When antipolar orthorhombic (Pbca) ZrO2 with Ba on 6.25% of the cation sites and Mo on 6.25% of the cation sites (stress-free, one quasi-random Zr28Ba2Mo2O64 cell) is calculated with r2SCAN (remark: not checked against measurements; the monoclinic phase is strongly distorted), the energy difference from the monoclinic phase, E − E_monoclinic is 33.2 meV per formula unit.